PBEsol run on YMoN3 (Ama2) finished: transverse acoustic velocity vT in polycrystalline form = 3.440 km/s, Debye temperature derived from elastic moduli = 470.8 K
GFN1-xTB (tight binding) run on Pb8SeSTe6 (P-1) finished: transverse acoustic velocity vT in polycrystalline form = 2.301 km/s, Debye temperature derived from elastic moduli = 250.1 K
PET-OMat-S (machine-learned potential) run on Nb3V2Ru3 (Amm2) finished: transverse acoustic velocity vT in polycrystalline form = 3.001 km/s, Debye temperature derived from elastic moduli = 402.7 K
PET-OMat-S+D3(BJ) (machine-learned potential) run on CuAg2TaSSe3 (Cm) finished: transverse acoustic velocity vT in polycrystalline form = 1.611 km/s, Debye temperature derived from elastic moduli = 182.0 K
PET-MAD-S 1.6 (machine-learned potential) run on Nb3V3Mo6Si4 (P1) finished: transverse acoustic velocity vT in polycrystalline form = 3.935 km/s, Debye temperature derived from elastic moduli = 531.6 K
PBEsol run on Ti4Mn4Co4SnGe3 (P-43m) finished: transverse acoustic velocity vT in polycrystalline form = 3.721 km/s, Debye temperature derived from elastic moduli = 535.1 K
SevenNet-l3i5 (machine-learned potential) run on YSc2Ti3Pt3 (Amm2) finished: transverse acoustic velocity vT in polycrystalline form = 1.501 km/s, Debye temperature derived from elastic moduli = 188.2 K
PBEsol run on Fe2CoPd3 (P4/mmm) finished: transverse acoustic velocity vT in polycrystalline form = 2.998 km/s, Debye temperature derived from elastic moduli = 423.4 K
EAM (force field) run on Ni5Co5Cu (Cm) finished: transverse acoustic velocity vT in polycrystalline form = 2.879 km/s, Debye temperature derived from elastic moduli = 430.2 K
PBEsol run on Ta4ReMo2Ir (Pmmm) finished: transverse acoustic velocity vT in polycrystalline form = 2.742 km/s, Debye temperature derived from elastic moduli = 361.4 K
PET-OMAD-S (machine-learned potential) run on PdPtAg7 (P-6) finished: transverse acoustic velocity vT in polycrystalline form = 1.647 km/s, Debye temperature derived from elastic moduli = 218.4 K
PET-MAD-S 1.6 (machine-learned potential) run on Rh12Ti3Al (Fmm2) finished: transverse acoustic velocity vT in polycrystalline form = 2.995 km/s, Debye temperature derived from elastic moduli = 413.9 K
r2SCAN run on Mg8Ga2SnPb (I4/mmm) finished: transverse acoustic velocity vT in polycrystalline form = 2.726 km/s, Debye temperature derived from elastic moduli = 311.4 K
r2SCAN run on ordered SrIn0.5Ga1.5O4 (R-3m) finished: transverse acoustic velocity vT in polycrystalline form = 2.281 km/s, Debye temperature derived from elastic moduli = 326.0 K
PET-OMat-S (machine-learned potential) run on ZrMn3In6 (Pm) finished: transverse acoustic velocity vT in polycrystalline form = 1.862 km/s, Debye temperature derived from elastic moduli = 226.6 K
PET-MAD-S 1.6 (machine-learned potential) run on Ba4C2N4Br2ICl (P1) finished: transverse acoustic velocity vT in polycrystalline form = 1.626 km/s, Debye temperature derived from elastic moduli = 180.9 K